Simulation summary

Compound & Space group & System & Theory & Remark & Defect formation energy [eV] \\
\hline
Y$_{3}$Sc$_{2}$InP$_{6}$ & P3m1 & neutral Y monovacancy (site 3 of 3), relative to the pure elements, supercell of 48 atoms & r2SCAN+D3(BJ)-ATM & - & 6.81 \\
ditantalum pentoxide & Cmmm & neutral O interstitial, supercell size: 28 atoms, chemical potential limit: Ta-rich & PBEsol & - & 4.55 \\
Sb4STe5 & P1 & neutral S-on-Te antisite (site 4 of 5), 30-atom cell, from the pure elements & PBE+D3(BJ) & - & -0.21 \\
WTi$_{3}$C$_{4}$ & R$\bar{3}$m & neutral C monovacancy (next to 6 Ti), relative to the pure elements, supercell of 32 atoms & PBEsol & - & 0.92 \\
magnesium titanium trioxide & - & neutral Mg-on-Ti antisite in a sheet, relative to the pure elements, supercell of 30 atoms & r2SCAN & - & 7.17 \\
luzonite-type In3GaAs4 & P-43m & neutral As vacancy, 32-atom cell, from the pure elements & PBE & doubtful: it includes the strain energy of another functional's geometry & 1.80 \\
Mg$_{5}$ZnO$_{6}$ & Cm & neutral O monovacancy (site 5 of 6), relative to the pure elements, supercell of 36 atoms & LDA & doubtful: it includes the strain energy of another functional's geometry & 6.06 \\
HfZr4C2N3 & Cm & neutral Zr interstitial, 30-atom cell, from the pure elements & PET-OMat-S (machine-learned potential) & - & 10.50 \\
WMoCuAl$_{5}$ & P4/mmm & neutral Cu monovacancy, relative to the pure elements, supercell of 32 atoms & PBEsol & - & 1.49 \\
LaB$_{4}$C$_{2}$ & Amm2 & neutral B monovacancy (5-fold site), relative to the pure elements, supercell of 28 atoms & PBE & - & 0.17 \\
WMoTe4 & P21/m & neutral Mo vacancy, 24-atom cell, from the pure elements & PBE+D3(BJ) & - & 2.20 \\
4H-BaRuO3 & P63/mmc & neutral O vacancy (site 2 of 2), 40-atom cell, from the pure elements & PBEsol & - & 4.09 \\